{"formula": "a free-standing (100) film of 6 cation layers cut from body-centred tetragonal (P42/mnm) ZnO", "case": "indexed on a 5.5 × 5.5 × 3.3 Å cell, 2×1 cell, with 2 HF taken up on each face per 36 Å² cell", "xc": "r²SCAN+rVV10", "remark": "not checked against measurements", "average bond length of 4-fold coordinated surface O [Å]": 1.97, "average Bader charge of 4-fold coordinated surface O [e]": -1.27, "⟨M–H₂O⟩ bond length for surface H₂O on 1 metal center [Å]": 2.01, "⟨q_Bader⟩ of μ_1-H₂O at the surface [e]": 0.06}